First-principles data

Compound & Space group & Functional & Remark & Enthalpy of formation [eV atom⁻¹] \\
\hline
Ni$_{6}$Au$_{2}$SnPb$_{11}$ & No. 6 & LDA & doubtful: it includes the strain energy of another functional's geometry & 0.14 \\